am-Al2O3 with a surface OH concentration of 7.2 per nm², C atom (bonded to 2 H, N and C; one of 8 alike) of intact adsorbed Hf(NEt2)4, coverage 0.45 × 10¹⁴ cm⁻² by r2SCAN ΔSCF on r2SCAN+rVV10 geometries (remark: its lab check passed, but had no case like this; one small patch, and a learned potential made the glass; the surface is metastable, as it has a lower form; at best metastable, as a reacted form is lower) -> EB(C 1s) (adsorbate-free surface E_vac = 0, calibrated to one experimental line) 289.82 eV